Calculated properties

Zr7Au [P4/mmm], on the lattice of Nb7Au
functional: r2SCAN
density of states within about 0.2 eV of the Fermi level: 0.831 states/eV per atom

orthorhombic Hf2N4TiZr [Pmmm]
functional: r2SCAN
density of states within about 0.2 eV of the Fermi level: 0.353 states/eV per atom